Simulation summary

- TlInSe2O6F2 (space group Pm): SevenNet-l3i5 (machine-learned potential) volume per atom 16.5 Å^3/atom